Compound & Symmetry & System & Method & Maximum phase-matched effective nonlinear coefficient at 2090 nm [pm/V] & Nonlinear optical figure of merit d²/n³ for phase matching at 2090 nm [pm²/V²] & Orientationally averaged second-order non-linear coefficient d for a 2090 nm pump [pm/V] & Maximum SHG coefficient d for parallel pump and harmonic polarizations at 2090 nm [pm/V] \\
\hline
Ga₈Te₇Se₅ & P1, triclinic & wavelength: 2090 & at 2090 nm, r2SCAN carried to HSE06's gap by Miller's rule & 60.21 & 159.05 & 57.70 & 109.62 \\